Simulation summary

* Cu at the Σ11 (113)[1-10] symmetric tilt grain boundary in fcc Rh, substituting for Rh 1.3 Å from the boundary plane, one solute atom per 0.84 nm²: r2SCAN (remark: this method missed its lab check) segregation energy from substitutional solution in bulk rhodium (negative when the solute is bound) -0.13 eV